DFT results

compound, system, theory, remark, result
"clean (010)-oriented NiSi surface (Pnma convention, b shorter than a and c)", "surface Ni atom (bonded to 4 Si, and to C of the adsorbate; level with the adsorbate-free surface's top heavy atom) beside reacted EtCOOH (split into C3H5O (on Ni and Si) and OH (on Si)), coverage 0.89 per nm²", PBEsol ΔSCF on r2SCAN+rVV10 geometries, "its lab check passed, but had no case like this; the thin slab distorts; the surface is metastable, as it has a lower form; its calibration, in a metal, may not carry over; other products may be lower", Ni 2p3/2 XPS peak position on a Fermi-referenced binding-energy scale calibrated with one measured line 852.95 eV
bare NiAl (110) substrate, "surface Ni atom (bonded to 6 Al and 4 Ni, and to Si of the adsorbate; 0.1 Å below the adsorbate-free surface's top heavy atom) beside reacted SiMeCl3 (split into CH3Cl2Si (on Ni) and Cl (on Al and Ni)), coverage 1.08 per nm²", r2SCAN ΔSCF on r2SCAN+rVV10 geometries, "its lab check passed, but had no case like this; other products may be lower", "Ni 2p3/2 XPS peak position on a Fermi-referenced binding-energy scale calibrated with one measured line 853.55 eV; Ni 2p3/2 relative binding energy (substrate line set to zero) 0.68 eV; Ni 2p3/2 core-level shift excluding final-state screening, relative to the same line of the substrate 0.64 eV; ΔBE_final(Ni 2p3/2) vs. substrate peak 0.04 eV"